{"formula": "Al₅Ir₆Si", "sg": "Cmmm", "case": "at the lattice parameters of Co₆Al₅Si", "xc": "TM", "density of states within about 0.4 eV of the Fermi level [states/eV per atom]": 0.483}
{"formula": "RhCo2Ni9", "sg": "P4/mmm", "xc": "DFT (r2SCAN)", "density of states within about 0.4 eV of the Fermi level [states/eV per atom]": 1.090, "spin polarisation near the Fermi level [%]": -71.33, "largest spin moment on one atom [μB]": 2.003}
{"formula": "Sr3RuFe2O9", "sg": "P-3m1", "xc": "DFT (r2SCAN)", "density of states within about 0.4 eV of the Fermi level [states/eV per atom]": 0.187, "spin polarisation near the Fermi level [%]": 9.66, "largest spin moment on one atom [μB]": 3.589}
{"formula": "Ta11Cr", "sg": "Cmmm", "case": "+1.6% biaxial strain in the (001) plane", "xc": "DFT-PBEsol", "density of states within about 0.4 eV of the Fermi level [states/eV per atom]": 1.259, "energy relative to the unstrained cell [meV/atom]": 6.867, "mean in-plane stress, positive in tension [GPa]": 3.812}
{"formula": "mu-Co₆Ta₇", "xc": "DFT-PBEsol", "density of states within about 0.4 eV of the Fermi level [states/eV per atom]": 1.034}
{"formula": "Nb2Mo3Se10", "sg": "Cm", "case": "-3.6% biaxial strain in the (001) plane, other dimensions held", "xc": "r²SCAN+D3(BJ)", "density of states within about 0.4 eV of the Fermi level [states/eV per atom]": 0.278, "energy relative to the unstrained cell [meV/atom]": 25.26, "mean in-plane stress, positive in tension [GPa]": -5.996}
{"formula": "SnAl₂GaLa₂", "sg": "P6̄m2", "case": "P6̄m2 ordering, 25% unlike pairs", "xc": "MS-PBEl", "density of states within about 0.4 eV of the Fermi level [states/eV per atom]": 0.455}
{"formula": "CrMo₂NbN₄", "sg": "P3m1", "case": "P3m1 ordering, 4% unlike pairs", "xc": "BEEF-vdW", "density of states within about 0.4 eV of the Fermi level [states/eV per atom]": 0.582, "energy relative to the P3m1 order with 9% unlike pairs [meV/atom]": -2.285}
{"formula": "Rh₂Ta", "sg": "Pnma", "xc": "OFR2", "density of states within about 0.4 eV of the Fermi level [states/eV per atom]": 0.608}
{"formula": "In₂Ru₈Sc₅Hf", "sg": "P2/m", "xc": "DFT (LDA)", "density of states within about 0.4 eV of the Fermi level [states/eV per atom]": 0.855}
{"formula": "PdPt₃Se₈", "sg": "R3̄m", "case": "applied [112̄0]–[0001] shear of +1.8%", "xc": "HSE06+D3(BJ)", "density of states within about 0.4 eV of the Fermi level [states/eV per atom]": 0.065}
{"formula": "Al₂Ag₂TaGe", "sg": "I4/mmm", "xc": "hybrid DFT (HSE06)", "density of states within about 0.4 eV of the Fermi level [states/eV per atom]": 0.295}
{"formula": "WTi", "sg": "I4₁/amd", "xc": "r²SCAN+rVV10", "density of states within about 0.4 eV of the Fermi level [states/eV per atom]": 1.338}
{"formula": "Ni7Zn3", "sg": "C2/m", "case": "spins alternating (010) planes", "xc": "hybrid DFT (HSE06)", "remark": "doubtful: a label or description may not fit the structure that was computed", "density of states within about 0.4 eV of the Fermi level [states/eV per atom]": 0.299, "largest spin moment on one atom [μB]": 0.986}
{"formula": "Fe₃RuTi₄", "sg": "I4/mmm", "case": "(001) plane strained biaxially by -0.75%", "xc": "DFT-PBEsol", "density of states within about 0.4 eV of the Fermi level [states/eV per atom]": 0.469, "energy relative to the unstrained cell [meV/atom]": 2.453, "mean in-plane stress, positive in tension [GPa]": -3.523}
{"formula": "Cu₂MgO₃", "sg": "Pmmn", "case": "applied [001]–[010] shear of +4.5%", "xc": "DFT (r2SCAN)", "density of states within about 0.4 eV of the Fermi level [states/eV per atom]": 0.351, "energy relative to the unstrained cell [meV/atom]": 2.421, "shear stress [GPa]": 1.729}